Computed values

Compound, Theory, Remark, Valence band discontinuity ΔEv (positive if higher in the film) [eV], Conduction band discontinuity ΔEc (positive if higher in the film) [eV]
SrCl2(111) [Fm-3m] on GaSe(0001) [P-6m2], r²SCAN+rVV10 with HSE06 band edges, -, -2.50, 2.36
ZrS2(0001) [P-3m1] on CrSBr(001) [Pmmn], r²SCAN+rVV10 with HSE06 band edges, -, 0.202, 0.140
Fm-3m NaCl(100) on P21/m HfSe3(001), r²SCAN+rVV10 with HSE06 band edges, -, -1.88, 3.98
Fd-3m CoAl2O4(111) on P63/mmc MoSe2(0001), r²SCAN+rVV10 with HSE06 band edges, -, -1.53, 2.16
P-31m SrSb2O6(11-20) on Fm-3m ThO2(111), r²SCAN+rVV10 with HSE06 band edges, -, -0.491, -1.67
R-3m KTbS2(10-14) on C2/m Ga2O3(100), r²SCAN+rVV10 with HSE06 band edges, 4f levels left out, 2.30, 1.27
SnS2(0001) [P-3m1] on FeSi(100) [P213], r²SCAN+rVV10 with HSE06 band edges, -, -0.848, -0.0203
AgCl(100) [Fm-3m] on InGa3N4(010) [Cm] [wurtzite (11-20)], r²SCAN+rVV10 with HSE06 band edges, -, -0.396, -0.225